{"formula": "BiRuIrTeSe2", "sg": "Pc", "xc": "HSE06 hybrid DFT", "theoretical minimum direct band gap [eV]": 1.34}
{"formula": "HfGeBr₄Cl₂", "sg": "P1", "xc": "HSE06 hybrid DFT", "theoretical minimum direct band gap [eV]": 3.95}
{"formula": "KNaAu₂O₄", "sg": "C2/m", "xc": "HSE06 hybrid DFT", "theoretical minimum direct band gap [eV]": 3.40}
{"formula": "ordered Ge₀.₅Si₀.₅", "sg": "P3₁12", "xc": "HSE06 hybrid DFT", "theoretical minimum direct band gap [eV]": 2.40, "theoretical E_gap with SO coupling [eV]": 1.92, "measured": "Ge0.5Si0.5 (alloy, amorphous): optical gap 1.45 eV (film, hydrogenated a-Si,Ge:H, about 50 at.% Ge, glow discharge, Tauc plot)"}
{"formula": "CsYHf₂Te₆", "sg": "Cmc2₁", "xc": "HSE06 hybrid DFT", "theoretical minimum direct band gap [eV]": 1.75}
{"formula": "ordered AlAs₀.₂₅P₀.₇₅", "sg": "P6₃mc", "xc": "HSE06 hybrid DFT", "theoretical minimum direct band gap [eV]": 2.45, "theoretical E_gap with SO coupling [eV]": 2.40}
{"formula": "Sm₂Hf₂O₇", "sg": "Fd-3m", "xc": "HSE06 hybrid DFT", "remark": "4f levels left out", "theoretical minimum direct band gap [eV]": 5.22, "theoretical E_gap with SO coupling [eV]": 5.13}
{"formula": "HgGa₂SiP₄", "sg": "I-42m", "xc": "HSE06 hybrid DFT", "theoretical minimum direct band gap [eV]": 2.14, "theoretical E_gap with SO coupling [eV]": 2.07, "density [g/cm3]": 4.93, "energy relative to competing phases [meV per atom]": 4}
{"formula": "Na₃NbO₄ (sodium orthoniobate)", "sg": "P2/c", "xc": "HSE06 hybrid DFT", "theoretical minimum direct band gap [eV]": 5.65}
{"formula": "Be₃P₂ (beryllium phosphide)", "sg": "Cmmm", "xc": "r²SCANh", "theoretical minimum direct band gap [eV]": 1.33, "density [g/cm3]": 2.25, "energy relative to competing phases [meV per atom]": 25, "measured": "Be3P2 (cubic, anti-Mn2O3 type, Ia-3): density 2.25 g/cm³ (298 K)"}
{"formula": "BeB₂CN₄", "sg": "Pmn2₁", "xc": "HSE06 hybrid DFT", "theoretical minimum direct band gap [eV]": 7.19, "density [g/cm3]": 3.45, "energy relative to competing phases [meV per atom]": 74}
{"formula": "ZrTiRu₂Rh₂Al₂", "sg": "R3m", "xc": "HSE06 hybrid DFT", "theoretical minimum direct band gap [eV]": 0.36, "density [g/cm3]": 8.64, "energy relative to competing phases [meV per atom]": 13}